Q: What does HISS give for the Ni_In defect in bixbyite indium sesquioxide (on the In site with 6 O neighbours at a mean 2.18 Å, net spin 1 μB at charge 0 and 2 μB at charge -1) (remark: such values missed their lab check)?
A: The vertical emission energy if radiative (electron capture at charge 0) is 0.63 eV and the vertical photoionization energy (electron release from charge -1) is 3.08 eV.

Task: estimate the scalar-relativistic PBE0 result for an isolated pair of neutral Co and Y atoms (lowest electronic state found, head-on collision, by centre-of-mass energy) (remark: not checked against measurements).
Answer: distance of closest approach (at 1 eV) 1.615 Å, distance of closest approach (at 3 eV) 1.534 Å, distance of closest approach (at 10 eV) 1.393 Å, distance of closest approach (at 30 eV) 1.218 Å, distance of closest approach (at 100 eV) 0.995 Å and distance of closest approach (at 300 eV) 0.796 Å

Q: What does r2SCAN+rVV10 give for tetragonal P42/nmc HfO₂ co-doped with Al on 12.5% of cation sites and F on 6.25% of anion sites (stress-free, one quasi-random Hf28Al4O60F4 cell) (remark: not checked against measurements; the tetragonal cell is distorted, and is tetragonal only on average; the cell is held, and may deform if free)?
A: The mean optical permittivity is 4.44.

Q: What does r2SCAN give for (110)-twinned MnP-type NiSi with Si replaced by Ru at the twin boundary (1.47 solute atoms per nm²)?
A: The shortest Ru-Si distance is 2.30 Å, the shortest Ru-Ni distance is 2.51 Å, the Bader charge of the Ru solute is -0.55 e and the expansion normal to the boundary, relative to the clean one is 0.00 Å.

Q: What does r2SCAN-D4//ωB97X-D3(BJ) give for the gas-phase dissociation Si(NEtMe)(OMe)2 → Si(NEtMe)(OMe) + OCH3 (remark: not checked against measurements)?
A: The bond dissociation energy at 0 K is 2.81 eV.

Task: estimate the r2SCAN result for Zr on Mo's site at the coherent twin boundary on (112) in Mo (Im-3m) (remark: not checked against measurements).
Answer: segregation energy (on the site nearest the fault plane, negative if bound) -0.068 eV

Q: What does r2SCAN+rVV10 give for In/Co(0001) (single adatom) (remark: this method missed its lab check on barriers)?
A: The hopping diffusion barrier in the easiest direction is 0.061 eV.

Task: estimate the PBE0-D3(BJ)//ωB97X-D3(BJ) result for the gas-phase dissociative ionization e⁻ + Mo(SiMe3)F5 → MoF5⁺ + SiMe3 + 2 e⁻ (remark: not checked against measurements; the neutral has a lower form).
Answer: thermochemical threshold energy at 0 K 11.47 eV

Q: What does PBE0-D3(BJ) give for gaseous [SrH2]2?
A: The shortest Sr-H distance (centre to ligand) is 2.204 Å, the longest Sr-H distance (centre to ligand) is 2.441 Å, the intrinsic atomic orbital charge on the central Sr is 1.59 e, the Bader charge on the central Sr is 1.53 e and the distance between the two central atoms is 3.275 Å.

Q: What does harmonic transition-state theory on rev-vdW-DF2 give for the reaction step from RuCl₄* and SiH₃* to RuCl₃* and SiH₃Cl* on the Ru(0001) facet (remark: this method missed its lab check on barriers; only an estimate, as no saddle converged; a reactant or product has no intact minimum; further bonds break past the saddle)?
A: The log10 of the forward rate constant in s⁻¹ (200 °C, per site at unit coverages) is -1.8, the log10 of the forward rate constant in s⁻¹ (300 °C, per site at unit coverages) is 0.8 and the log10 of the forward rate constant in s⁻¹ (400 °C, per site at unit coverages) is 2.7.

Q: What does transition-state theory on HSE06-D3(BJ)//r2SCAN+rVV10 give for the etch step (*Ge)2(*GeF)SiF + HF(g) → (*Ge)2SiF2 + *GeHF (HF breaking the Si-Ge dimer bond; Ge in place of three of the site's Si neighbours) on (2×1)-reconstructed Si(100) carrying one F on every dimer atom (1.18 nm² cell) (remark: r2SCAN+rVV10 missed its lab check on barriers)?
A: The log10 of the rate of crossing the barrier in s⁻¹ (from the gas at 1 Torr, per free site, 25 °C) is -14.8, the log10 of the rate of crossing the barrier in s⁻¹ (from the gas at 1 Torr, per free site, 250 °C) is -7.1, the log10 of the rate of crossing the barrier in s⁻¹ (from the gas at 1 Torr, per free site, 600 °C) is -3.0, the log10 of the rate constant of crossing the barrier in s⁻¹ (from the adsorbed state, 25 °C) is -10.0, the log10 of the rate constant of crossing the barrier in s⁻¹ (from the adsorbed state, 250 °C) is -0.1 and the log10 of the rate constant of crossing the barrier in s⁻¹ (from the adsorbed state, 600 °C) is 5.1.

Q: What does HSE06 + Boltzmann transport with a constant mean free path give for cubic perovskite BaNbO₃ (r2SCAN structure) (remark: the same calculation in r2SCAN missed its lab check)?
A: The ordinary weak-field Hall coefficient at 295 K (negative if electron-like) is -3.23 ×10⁻¹⁰ m³/C.

Task: estimate the LDA on rescaled PBEsol geometries result for the densely packed step exposing a triangular microfacet (step B) on the (111) facet of CoSi₂ (cobalt disilicide) (fluorite structure, unreconstructed, terrace ending in a whole Si-Co-Si layer, one layer high, from the vicinal (221) surface with terraces 10.8 Å wide, third lowest-energy edge termination in PBEsol at midway chemical potentials, whose least coordinated atom is Co with 4 neighbours, with 1 fewer Si atom per period than the crystal and its terraces would have) (remark: the same calculation in r2SCAN+rVV10 missed its lab check).
Answer: step formation energy per period (chemical potentials midway between the pure elements' limits) 1682 meV, step formation energy per length (chemical potentials midway between the pure elements' limits) 450.0 meV/Å, step formation energy per period (Co-rich, at pure Co's chemical potential) 1220 meV and step formation energy per period (Si-rich, at pure Si's chemical potential) 2144 meV

Q: What does RPBE//rev-vdW-DF2 give for decomposition of adsorbed CHCHCHCHCH to adsorbed CHCHCH and adsorbed C₂H₂ on the Cu(111) surface?
A: The activation barrier from the adsorbed reactant is 1.41 eV.

Q: What does RPBE ΔSCF on r2SCAN+rVV10 geometries give for an F atom (bonded to Ta, and to Al of the surface) of intact adsorbed TaF5 on clean RuAl(110) surface (coverage 1.00 per nm²) (remark: not checked against measurements)?
A: The core-level F 1s binding-energy shift (relative to F bonded to Ta in gaseous TaF5, 1.84 Å from its heavy neighbour, after adding the adsorbate-free surface's work function) is -4.01 eV.

Task: estimate the ωB97M-V/SMD//B3LYP-D4 result for the second saddle point along the reaction path for In–O bond rupture by H₂SO₄ in water-solvated In(OH)₂(H₂O)-OIn(OH)₂(H₂O) (cluster model for In₂O₃) (3 further explicit waters, etchant at 1 mol/L, its parts already together, a path on which the metal first binds the new group; at this point: 2 H transfers).
Answer: In-O Wiberg bond order (bond to the leaving group) 0.24, intrinsic atomic orbital charge on the central In 1.56 e and intrinsic atomic orbital charge on the leaving O -0.79 e